Calculated properties

DFT-r2SCAN gives TiW<sub>2</sub>Mn (F-43m) a bulk elastic modulus of 178 GPa.